Fe5Al4Si (P4/mmm) / r²SCAN (remark: the magnetic order is undecided) / maximum atomic magnetic moment μ_max: 2.56 Bohr magnetons / spontaneous magnetization: 0.26 T / abs(P(EF)): 22 % / energy advantage of parallel spin alignment over the best alternative arrangement: -44 meV per magnetic atom
ScZr2Bi (P4_2/mmc) / r²SCAN (remark: the magnetic order is undecided) / net magnetization: 0.03 μB per atom
(3-2-12) Sr6ScGa(BO3)6 surface (R-3) / r²SCAN / γ_surf: 1.05 J/m2
LiAlTe2 (I-42d) / an independent-particle absorption spectrum (r2SCAN, shifted to HSE06's gap) / theoretical offset of the absorption edge above Eg: 0.56 eV / Δn(589 nm): 0.025 / n(589 nm): 2.56
Heusler Rh2MnGe (Fm-3m) / r²SCAN / average volume per atom: 13.8 Å3/atom
BaGa4O7 (C2/c) / r²SCAN / heat of formation: -2.29 eV/atom
Sc5Se5S2 (C2/m) / r²SCAN / net magnetization: 0.00 μB per atom
CdIn3Sb3Te (R3m) / r2SCAN+rVV10 / density: 5.67 g/cm3 / ΔE vs. competing phases: 42 meV/atom / cohesive energy: 2.76 eV/atom
Li2ZnGeS4 (I-4) / HSE / net magnetization: 0.00 μB per atom
(11-20) Hf6NiTe2 surface (P-62m), spin polarisation off / r²SCAN / γ_surf: 1.53 J/m2
Ba3TiO5 (I4/mcm) / r²SCAN / net magnetization: 0.00 μB per atom
Zr5Sn3O (P63/mcm), no spin / r²SCAN / density: 7.74 g/cm3 / cohesive energy: 5.71 eV/atom / DOS at the Fermi level: 0.555 per eV per atom
Cr3SiB4 (Pmmm) / GGA-PBEsol / heat of formation: -0.46 eV/atom
NaCl-type MgSe / r²SCAN / average volume per atom: 20.5 Å3/atom
Ag2TiTe3 (C2/m) / r²SCAN / theoretical E_gap: 0.23 eV
Mn3Al5 (P4/mmm) / Meep, on r2SCAN / WGP extinction ratio at 193 nm: 15.1 dB / pass-axis transmittance of the wire grid at 193 nm: 31 %
Y2ZrO5 (Pnma) / HSE / theoretical smallest direct gap: 4.71 eV
MgSO4 (Cmcm) / r²SCAN / LTC in the direction of easiest heat flow at 300 K from the phonon Boltzmann equation at the r2SCAN level: 12.66 W/(m K)
Sc2AsS (R-3m) / r²SCAN / majority-minus-minority spin polarisation of the current: 0.00 % / ħω_p (minimum over directions): 4.74 eV / max. eigenvalue of the ωp tensor: 5.17 eV / ρ0λ: 14.8 10⁻¹⁶ Ω m² / best-axis ρλ product: 13.5 10⁻¹⁶ Ω m² / ρ × λ (worst-case axis): 15.5 10⁻¹⁶ Ω m²
(010) BaY2NiO5 surface (Immm) / r2SCAN+U / γ_surf: 1.05 J/m2
Gd4SiS3 (I4/mmm) / r²SCAN / maximum atomic magnetic moment μ_max: 7.04 Bohr magnetons / spontaneous magnetization: 0.00 T / abs(P(EF)): 0.00 % / energy advantage of parallel spin alignment over the best alternative arrangement: -25 meV per magnetic atom
NaLi2La7Fe2O16 (Cm) / r²SCAN / bulk modulus B0: 132 GPa
Bi2ZnB2O7 (Pba2) / Boltzmann equation in r2SCAN / fractional contribution of intermode tunnelling to κph at T = 300 K from the phonon Boltzmann equation in r2SCAN: 31.58 % / mean fractional phonon linewidth ⟨Γ/ω⟩ at T = 300 K from r²SCAN: 4.0 %
FeCrTeO6 (P4_2nm) / r²SCAN / average volume per atom: 10.6 Å3/atom
Sr2Rh2Zn (Immm) / r²SCAN / heat of formation: -0.37 eV/atom
K4Ni3O6 (P1) / r2SCAN+U / heat of formation: -1.31 eV/atom
Cs2Ce2Se5 (Cmce) / r2SCAN+rVV10 / bulk modulus B0: 38 GPa
Sr3CaO4 (Imm2) / r²SCAN / net magnetization: 0.00 μB per atom
GeSi7 (P-43m) / r2SCAN, quasi-harmonic to first order / average linear CTE at 300 K (r2SCAN): 3.4 ppm/°C / mean linear CTE (300–1000 K, r2SCAN): 4.4 ppm/°C / thermodynamic Gruneisen parameter γth at T = 300 K from the r2SCAN meta-GGA: 0.57 / (∂P/∂T)_V at 300 K (r2SCAN): 0.93 MPa/K
Ca2Cu(PO4)2 (P-1) / r2SCAN+U / shear elastic modulus: 27 GPa / Young's modulus E: 73 GPa
MgSn2O5 (Cmcm) / HSE06, on the structure from r2SCAN+rVV10 / electronic contribution to the relative permittivity at the HSE06 level: 3.36
Nd2Zr2O7 (Fd-3m), temperature: 300 / Boltzmann equation in the hybrid HSE06 / mean relative phonon linewidth at 300 K (BTE, HSE06): 10.79 %